Calculated properties

| crystal | space group | case | theory | remark | result |
|---|---|---|---|---|---|
| tetragonal Mo₅Si₃ | I4/mcm, No. 140 | vanadium substituting for molybdenum (6-fold site), doped with 5% vanadium | OFR2 | - | mean density of states in a window of roughly ±0.4 eV centred on EF 0.650 states/eV per atom |
| Sc2CS | P63/mmc | Sb substituting for S, 1 in 8 | r2SCAN+SOC | - | mean density of states in a window of roughly ±0.4 eV centred on EF 0.109 states/eV per atom |
| tetragonal FePt₆Cu | P4/mmm, No. 123 | zinc substituting for iron (Zn_Fe), 1 out of 4 | r2SCAN meta-GGA | - | mean density of states in a window of roughly ±0.4 eV centred on EF 0.774 states/eV per atom; DOS spin polarization near EF -4.81 %; net magnetic moment of the simulation cell (spin only) 13.96 μ_B; max. atomic spin moment ms 3.566 μ_B |
| hexagonal Mg₃Ir₂RhIn₃ | P-62m, No. 189 | neutral vacant indium site (Va_In), 27-atom supercell | BLYP | - | mean density of states in a window of roughly ±0.4 eV centred on EF 0.433 states/eV per atom |
| hexagonal Ta₂Fe₃Sn | P6₃/mmc, No. 194 | gallium substituting for tin (Ga_Sn), 1 out of 6 | r2SCAN+rVV10 | - | mean density of states in a window of roughly ±0.4 eV centred on EF 0.746 states/eV per atom; DOS spin polarization near EF 44.12 %; net magnetic moment of the simulation cell (spin only) 36.98 μ_B; max. atomic spin moment ms 2.340 μ_B |
| orthorhombic Mo₁₂IrNiAl₂ | Pmm2, No. 25 | neutral vacant aluminum site (Va_Al) (site 1 of 2), 32-atom supercell | HSE06 hybrid DFT | doubtful: the average over energy may be far from the value at the Fermi level itself, and can even change the other way | mean density of states in a window of roughly ±0.4 eV centred on EF 0.653 states/eV per atom |
| W3CrCN3 | P3m1 | neutral N interstitial, 32-atom cell | HSE06 hybrid DFT | - | mean density of states in a window of roughly ±0.4 eV centred on EF 0.325 states/eV per atom |
| NiAs-type IrSn | P6₃/mmc, No. 194 | calcium substituting for tin (Ca_Sn), doped with 6.25% calcium | DFT (PBEsol) | - | mean density of states in a window of roughly ±0.4 eV centred on EF 0.477 states/eV per atom |
| Y2FeC4 | Ibam | neutral Fe-on-Y antisite, 28-atom cell | r2SCAN meta-GGA | - | mean density of states in a window of roughly ±0.4 eV centred on EF 0.244 states/eV per atom; DOS spin polarization near EF -4.12 %; net magnetic moment of the simulation cell (spin only) 5.032 μ_B; max. atomic spin moment ms 3.129 μ_B |
| tetragonal Ni₈Si | I4/mmm, No. 139 | - | r2SCAN+rVV10 | - | mean density of states in a window of roughly ±0.4 eV centred on EF 0.960 states/eV per atom; DOS spin polarization near EF -56.19 %; max. atomic spin moment ms 0.558 μ_B |
| monoclinic V₅S₈ | C2/m, No. 12 | zinc substituting for sulfur (Zn_S) (site 2 of 3), 1 out of 16 | DFT (PBEsol) | doubtful: the moment doesn't fit the electron count, so bands are partly filled on this k-mesh | mean density of states in a window of roughly ±0.4 eV centred on EF 0.624 states/eV per atom; DOS spin polarization near EF 14.56 %; net magnetic moment of the simulation cell (spin only) 2.803 μ_B; max. atomic spin moment ms 1.337 μ_B |
| CsCl-type VRu | - | iridium substituting for vanadium (Ir_V), 1 out of 16 | SCAN+rVV10 | - | mean density of states in a window of roughly ±0.4 eV centred on EF 1.087 states/eV per atom |
| SnMoSe3Te | P3m1 | Bi substituting for Te, 1 in 4 | HSEsol | - | mean density of states in a window of roughly ±0.4 eV centred on EF 0.180 states/eV per atom |
| Ca2Ni3P4 | P-4m2 | neutral Ni-on-P antisite (5-fold site), 36-atom cell | HSE06 hybrid DFT | - | mean density of states in a window of roughly ±0.4 eV centred on EF 0.362 states/eV per atom |
| rhombohedral CoCuO₃ | R-3, No. 148 | neutral vacant cobalt site (Va_Co), 40-atom supercell | DFT-LDA | - | mean density of states in a window of roughly ±0.4 eV centred on EF 0.854 states/eV per atom; DOS spin polarization near EF -3.70 %; net magnetic moment of the simulation cell (spin only) 2.45 μ_B; max. atomic spin moment ms 0.494 μ_B |
| A15 Nb3Ge | Pm-3n | Na substituting for Nb, 1 in 24 | DFT-LDA | - | mean density of states in a window of roughly ±0.4 eV centred on EF 0.953 states/eV per atom |
| Ca2Pt3InGa4 | P-4m2 | neutral Ca-on-Ga antisite (site 2 of 3), 30-atom cell | r2SCAN+SOC | - | mean density of states in a window of roughly ±0.4 eV centred on EF 0.418 states/eV per atom |
| rhombohedral Ti₄VAl₂C₃ | R3m, No. 160 | silicon substituting for carbon (Si_C) (site 2 of 3), 1 out of 12 | HSE06 hybrid DFT | - | mean density of states in a window of roughly ±0.4 eV centred on EF 0.315 states/eV per atom |
| Ni3InN | Pm-3m | P substituting for N, 14.3% P | r2SCAN+rVV10 | - | mean density of states in a window of roughly ±0.4 eV centred on EF 0.405 states/eV per atom |
| monoclinic HfCu₈In₃ | Cm, No. 8 | silver substituting for indium (Ag_In) (next to 12 Cu, 3 Hf and 1 In), 1 out of 9 | r2SCAN meta-GGA | - | mean density of states in a window of roughly ±0.4 eV centred on EF 0.228 states/eV per atom |
| rhombohedral Ca₃Au₄ | R-3, No. 148 | zinc substituting for gold (Zn_Au) (site 1 of 3), 1 out of 16 | r2SCAN+SOC | - | mean density of states in a window of roughly ±0.4 eV centred on EF 0.429 states/eV per atom |
| hexagonal V₃Pd₄ | P6/mmm, No. 191 | neutral vacant palladium site (Va_Pd) (14-fold site), 28-atom supercell | BEEF-vdW | - | mean density of states in a window of roughly ±0.4 eV centred on EF 1.016 states/eV per atom |
| trigonal Nb₆SnSe₈ | P-3, No. 147 | bromine substituting for selenium (Br_Se) (6-fold site), 1 out of 16 | DFT-LDA | doubtful: the average over energy may be far from the value at the Fermi level itself, and can even change the other way | mean density of states in a window of roughly ±0.4 eV centred on EF 0.363 states/eV per atom |
| hexagonal Sc₄InC₂S | P-6m2, No. 187 | neutral interstitial nitrogen (Nᵢ), 32-atom supercell | DFT (PBEsol) | - | mean density of states in a window of roughly ±0.4 eV centred on EF 0.338 states/eV per atom |
| hexagonal Nb₃SnS₆ | P6₃22, No. 182 | tantalum substituting for niobium (Ta_Nb) (site 2 of 2), 1 out of 12 | r2SCAN meta-GGA | - | mean density of states in a window of roughly ±0.4 eV centred on EF 0.323 states/eV per atom |
| TiHf2TaSe8 | P2/m | Te substituting for Se (site 2 of 4), 1 in 16 | rVV10 | - | mean density of states in a window of roughly ±0.4 eV centred on EF 0.392 states/eV per atom |
| cubic Al₄P₃N | Pm-3m, No. 221 | - | vdW-DF3-opt2 | - | mean density of states in a window of roughly ±0.4 eV centred on EF 0.277 states/eV per atom |
| monoclinic YSc₂InN | P2/m, No. 10 | tungsten substituting for scandium (W_Sc), 1 out of 12 | DFT (PBEsol) | - | mean density of states in a window of roughly ±0.4 eV centred on EF 0.498 states/eV per atom |
| rhombohedral Ti₂Cr₂CN₃ | R-3m, No. 166 | neutral carbon on the nitrogen site (C_N) (next to 6 Ti), 32-atom supercell | DFT (PBEsol) | - | mean density of states in a window of roughly ±0.4 eV centred on EF 0.677 states/eV per atom; DOS spin polarization near EF 36.41 %; net magnetic moment of the simulation cell (spin only) 11.72 μ_B; max. atomic spin moment ms 1.390 μ_B |
| monoclinic La₆NSe₃S₂ | C2/m, No. 12 | - | WC | - | mean density of states in a window of roughly ±0.4 eV centred on EF 0.446 states/eV per atom |
| monoclinic Au₆In₃Sb₂ | P2₁/c, No. 14 | - | DFT-LDA | - | mean density of states in a window of roughly ±0.4 eV centred on EF 0.329 states/eV per atom |
| monoclinic SrMg₆La₅ | C2/m, No. 12 | - | r2SCAN+SOC | - | mean density of states in a window of roughly ±0.4 eV centred on EF 0.997 states/eV per atom |